Task: estimate the rVV10 result for Hf2SSe3 (Pm, no. 6).
Answer: isotropic shear modulus μ (Hill approximation) 23.41 GPa, Young's modulus (Voigt–Reuss–Hill average) 57.78 GPa, ν_H 0.234 and harmonic average of the effective mass of holes over crystal directions 0.357 m_e

Task: estimate the PET-OMAD-S (machine-learned potential) result for SnGe8Si3 (P3m1, no. 156).
Answer: isotropic shear modulus μ (Hill approximation) 39.64 GPa, Young's modulus (Voigt–Reuss–Hill average) 99.17 GPa, C11 121.7 GPa, C12 41.59 GPa, C13 32.31 GPa and C33 141.7 GPa

Task: estimate the MACE-MPA-0 (machine-learned potential) result for PtNiSi (P42/mmc).
Answer: isotropic shear modulus μ (Hill approximation) 51.87 GPa, Young's modulus (Voigt–Reuss–Hill average) 141.6 GPa, C11 243.8 GPa, C12 135.4 GPa, C13 143.4 GPa and C33 238.0 GPa

Q: What does MACE-MPA-0 (machine-learned potential) give for GaAlWO6 (P-31c)?
A: The isotropic shear modulus μ (Hill approximation) is 87.29 GPa, the Young's modulus (Voigt–Reuss–Hill average) is 226.0 GPa, the C11 is 341.3 GPa, the C12 is 144.3 GPa, the C13 is 111.4 GPa and the C33 is 258.7 GPa.